First-principles data

[SevenNet-l3i5 (machine-learned potential)] In₂PAs (R3m): V/N = 28.0 Å³ per atom
[rigid-ion Morse (force field)] Ba₃MgSn₄O₁₂ (Pmm2) (remark: without LO-TO splitting): highest Γ-point phonon frequency = 846 1/cm
[r2SCAN] W₂CuAl₅ (P4/mmm), uniaxial [100] strain of +0.8%: electronic DOS in a window of about ±0.2 eV centered on the Fermi energy = 0.093 states/eV per atom, E(ε) − E(0) = 0.472 meV atom⁻¹, applied uniaxial stress (σ > 0 for tension) = 1.491 GPa
[LDA] FeO (Fm-3m): total magnetic moment per atom = 2.00 μB/atom
[r2SCAN] rock-salt GeC (Fm-3m): incompressibility = 186 GPa
[LDA] Ge₂BiGaTe₅ (P3m1), ordering with P3m1 symmetry, 10% of pairs unlike (remark: doubtful: it includes the strain energy of another functional's geometry): energy measured from that of the P3m1 ordering with an unlike-pair fraction of 20% = 8.974 meV atom⁻¹
[LDA] InSbSTe₂, free-standing 2D crystal, cell parameters taken from BiSbSTe₂ (remark: doubtful): E_vac − E_CBM = 5.49 eV
[PBEsol] Al₂Cu (P3̄m1), uniaxial [11̄00] strain of +1%: electronic DOS in a window of about ±0.2 eV centered on the Fermi energy = 0.243 states/eV per atom, average Fermi velocity = 10.02 10⁵ m/s, E(ε) − E(0) = 0.359 meV atom⁻¹, applied uniaxial stress (σ > 0 for tension) = 1.127 GPa
[PBE] Ge₃Si (R3m), (101̄0) biaxial strain, ε = -1%: c-axis length = 19.52 angstrom, mass density = 4.508 g/cm3, mean NN distance = 2.431 angstrom, shortest center-to-vertex distance in the Ge coordination polyhedron = 2.413 angstrom, longest Ge–neighbour distance in the first coordination sphere = 2.478 angstrom, out-of-plane strain ε_⊥ for the (101̄0) orientation = 0.458 %
[PBEsol] YSc4AlN6 (P4mm), +1% biaxial strain in the (001) plane (remark: doubtful: the average over energy may be far from the value at the Fermi level itself, and can even change the other way): electronic DOS in a window of about ±0.4 eV centered on the Fermi energy = 0.035 states/eV per atom
[PBE] MoReS6 (P4/m), at 8 GPa: theoretical bandgap = 0.00 eV
[PBEsol] iridium (Im3̄m): mass density = 21.94 g/cm3, mean NN distance = 2.664 angstrom, lattice parameter along the a axis = 3.076 angstrom, smallest separation between any iridium atom and another atom = 2.664 angstrom [experimental value: Ir (fcc, Fm-3m): density 22.42 g/cm³ (293 K)]
[AM05] KLaZr2O6 (Fm-3m): V/N = 14.1 Å³ per atom
[rigid-ion Morse (force field)] BST50 (Fm3̄m), uniaxial [111] strain of -1.5%: E(ε) − E(0) = 2.725 meV atom⁻¹, applied uniaxial stress (σ > 0 for tension) = -4.684 GPa
[HSE06@PBE] SiWO5 (I4mm): theoretical minimum direct band gap = 3.586 eV
[RPBE+D3] Al₂AsSb (P4̄m2) (remark: without LO-TO splitting): highest Γ-point phonon frequency = 357 1/cm
[PBE] In4BP5 (Cm) (remark: doubtful: the gap is so narrow that the bands may be inverted): m_h* (harmonic average over directions) = 0.121 m0
[bond-order (force field)] Cd₃SeTe₂ (P3m1), at a pressure of 4.5 GPa (remark: without LO-TO splitting): highest Γ-point phonon frequency = 240 1/cm
[PET-MAD-S 1.6 (machine-learned potential)] Al₅P₂As₃ (R3m): isotropic shear modulus μ (Hill approximation) = 42.44 GPa, Hill-averaged Young's modulus = 106.4 GPa, stiffness matrix element C11 = 136.9 GPa, stiffness matrix element C12 = 43.99 GPa, stiffness matrix element C13 = 34.78 GPa, stiffness matrix element C33 = 146.3 GPa
[EAM (force field)] TaWCo₆ (P4/mmm): incompressibility = 213 GPa
[PBE] LaNiHgSi (Cmmm), (001) biaxial strain, ε = -1%: longest Si–neighbour distance in the first coordination sphere = 2.473 angstrom, out-of-plane strain ε_⊥ for the (001) orientation = 0.978 %
[PBEsol] Hg₂Zn₂Se₃Te (Pm): ΔH_f = -0.37 eV/atom
[GFN1-xTB (tight binding)] In₄GaAlN₆ (Cm): incompressibility = 83 GPa
[PBE] NaLiS₂ (P6₃/mmc): theoretical minimum direct band gap = 0.886 eV
[PBE] TiW2NbSi4 (Pmm2), +0.8% uniaxial strain along [100]: longest Si–neighbour distance in the first coordination sphere = 3.046 angstrom, ⟨ε_⊥⟩ = -0.244 %
[PBE] SrCaH₄ (Cmc2₁), at a pressure of 2 GPa: mass density = 2.665 g/cm3, mean NN distance = 2.222 angstrom, average Ca-site bond length (6 nearest neighbors) = 2.261 angstrom
[PET-OMat-S (machine-learned potential)] Sn₃Ge₃Si₂ (P3m1): lowest Γ-point phonon frequency excluding acoustic modes (imaginary reported as negative) = 29.43 1/cm
[PBE] ZrAgGe (I4/mmm), uniaxial [110] strain of +0.5%: electronic DOS in a window of about ±0.2 eV centered on the Fermi energy = 0.286 states/eV per atom
[PBE] SiSn (P6₃mc): lattice parameter along the a axis = 4.276 angstrom, c-axis length = 7.042 angstrom, mass density = 4.372 g/cm3, mean NN distance = 2.622 angstrom, shortest center-to-vertex distance in the Si coordination polyhedron = 2.622 angstrom, longest Si–neighbour distance in the first coordination sphere = 2.636 angstrom
[r2SCAN] Ni₉Sn₂Sb (I4/mmm), uniaxial [100] strain of +3%: E(ε) − E(0) = 4.662 meV atom⁻¹, applied uniaxial stress (σ > 0 for tension) = 3.810 GPa
[AM05] GeZr₂TiO₈ (Pmm2): theoretical minimum direct band gap = 2.156 eV
[PBE] monoclinic tungsten trioxide (P2₁/c): m_h* (harmonic average over directions) = 1.822 m0